GaAl3P4 (No. 215), Na substitutional on Al, alloy with ordered site occupancies / r2SCAN / nearest-neighbor Na-P distance (charge state 0): 2.63 Å / Δr(Na) from the lattice site, q = 0: 0.21 Å / nearest-neighbor Na-P distance (charge state -1): 2.60 Å / Δr(Na) from the lattice site, q = -1: 0.21 Å